Computed values

Task: estimate the r2SCAN ΔSCF on r2SCAN+rVV10 geometries result for a surface Mg atom (bonded to 4 O, and to F of the adsorbate; 0.1 Å below the adsorbate-free surface's top heavy atom; one of 2 alike) beside the adsorbed product of the step WF6 → WF5* + F* on clean (100) surface of MgO (adsorbate coverage of 0.71 per nm²) (remark: its lab check passed, but had no case like this; its calibration, in a metal, may not carry over; the product may have lower forms).
Answer: EB(Mg 2p3/2) (adsorbate-free surface E_vac = 0, calibrated to one experimental line) 54.33 eV

Q: What does HSE06 ΔSCF on r2SCAN+rVV10 geometries give for a Mg atom (in C5H5Mg; bonded to 5 C, and to 2 O of the surface) of the adsorbed product of the step O-H* + MgCp2 → O-Mg(C5H5)* + CpH on hydroxylated cubic bixbyite In2O3(111) (3.4 bridging OH/nm²) (adsorbate coverage of 0.56 per nm²) (remark: its lab check passed, but had no case like this; its calibration, in a metal, may not carry over; the product may have lower forms)?
A: The EB(Mg 2p3/2) (adsorbate-free surface E_vac = 0, calibrated to one experimental line) is 54.68 eV.